DFT results

α-cristobalite SiO2(101) with 4.9 single silanols per nm², etch step (*CH2)(*O)2SiF + HF(g) + NH3(g) → (*CH2)(*O)SiF2 + *OH + NH3(g) (HF breaking the Si-O back bond, with NH3 as the proton's relay; CH2 in place of one of the site's O neighbours), 1.63 nm² cell by RPBE//r2SCAN+rVV10 (remark: not checked against measurements; a lower adsorbed state, with the proton already passed, may exist) => co-adsorption energy of both molecules before reaction (negative if bound) -1.02 eV
Si(100)-(2×1):H with one H on each dimer atom, etch step (*Si)2(*SiH)Si(OH) + H2O(g) + NH3(g) → (*Si)2Si(OH)2 + *SiH2 + NH3(g) (H2O breaking the Si-Si dimer bond, with NH3 as the proton's relay), 1.18 nm² supercell by HSE06-D3(BJ)//r2SCAN+rVV10 (remark: not checked against measurements) => co-adsorption energy of both molecules before reaction (negative if bound) -0.92 eV, reaction energy (from the separated reactants to the separated products) -0.98 eV, reaction energy (from the separated reactants to the adsorbed products, before desorption) -1.55 eV, desorption energy of the gaseous product 0.58 eV